DFT results

Crystal & Symmetry & Case & Functional & Remark & Result & measured \\
\hline
wurtzite CdTe & P63mc & -0.8% biaxial strain in the (10-10) plane & r²SCAN & - & hole mass (harmonic mean over directions) 0.263 m_e; energy relative to the unstrained cell 1.005 meV/atom; mean in-plane stress, positive in tension -0.490 GPa & unstrained CdTe (zincblende, F-43m): hole mass = 0.66 m_e (77 K) \\
Na2ZnBr2I2 & P1 & - & GGA-PBEsol & - & energy of formation -1.21 eV per atom & - \\
CuAgPdO₄ & Imma, #74 & - & BEEF-vdW & - & volume 12.6 Å³ per atom & - \\
Hg₂Mg₃Se₅ & I-4m2, #119 & - & DFT-LDA & doubtful: it includes the strain energy of another functional's geometry & energy of formation -0.84 eV per atom & - \\